First-principles data

[PBEsol] germanium nitride (space group #220), selenium-for-nitrogen substitution, 1-in-16 replacement: a-axis length = 6.952 Å, mean dopant-site bond length (CN = 3) = 2.338 Å, relative change in mean atomic volume = 6.454 %
[rev-vdW-DF2] FeI2 (space group P-3m1), Cr substituting for Fe, 1 in 8: a-axis length = 3.965 Å, unit cell dimension c = 6.627 Å, mean dopant-site bond length (CN = 6) = 2.766 Å, relative change in mean atomic volume = 0.235 %
[PBEsol] TaWN2 (space group #31): a-axis length = 3.057 Å, cell length b = 5.143 Å, unit cell dimension c = 6.184 Å, calculated density = 13.42 g/cm³, mean nearest-neighbor separation = 1.972 Å, minimum atomic pair distance r_min = 1.932 Å
[PBE] In2Al3As5 (space group #5), lead-for-aluminum substitution (site 1 of 2), 1-in-9 replacement: a-axis length = 13.31 Å, cell length b = 5.963 Å, unit cell dimension c = 9.414 Å, mean dopant-site bond length (CN = 4) = 2.800 Å, relative change in mean atomic volume = 3.206 %